Simulation summary

HSE run on Sc2Ge3Te6 [Cm, No. 8], As(Te) center (site 3 of 6), 1/18 substitution finished: electronic DOS in a window of about ±0.4 eV centered on the Fermi energy = 0.121 states/eV per atom
r²SCAN run on Ag5InSn [P4/mmm, No. 123], Sn(Ag)^{0} center (12-fold site), 28-atom host supercell (remark: doubtful) finished: electronic DOS in a window of about ±0.4 eV centered on the Fermi energy = 0.319 states/eV per atom